First-principles data

## Co1 Fe1 (space group Pm-3m, no. 221)
DFT-PBE results
remark: doubtful: it includes the strain energy of another functional's geometry
energy per atom referenced to the Cmmm structure: -50.51 meV per atom

## Co1 Ni1 Si2 (space group Pmn2_1, no. 31)
DFT-PBE results
first-shell Co bond distance (max.): 2.745 Å

## Er3Mn2V3O14 (space group R-3m)
PBE+U results
enthalpy of formation: -2.91 eV/atom

## C6 Ge1 Si5 (space group P3m1, no. 156), external pressure of 4 GPa
GFN1-xTB (tight binding) results
average electron effective mass: 0.64 m_e

## 1T-hafnium(IV) sulfide, +0.8% biaxial strain parallel to (0001)
HSE06@PBE results
remark: doubtful: the step to a band edge, which was taken from another method's bands, may not hold here
calculated Eg (direct): 2.807 eV

## ordered CdSe0.4Te0.6 (space group R3m, no. 160)
DFT-PBE results
unit-cell edge length a: 4.566 Å
unit cell dimension c: 55.85 Å
density: 5.447 g cm⁻³
⟨dNN⟩: 2.757 Å

## Bi1 In1 Pt2 Y1 (space group P4/nmm, no. 129)
DFT (r2SCAN) results
enthalpy of formation: -0.61 eV/atom

## Al2 O6 Pb1 Zr1 (space group R32, no. 155)
DFT-PBE results
average electron effective mass: 1.36 m_e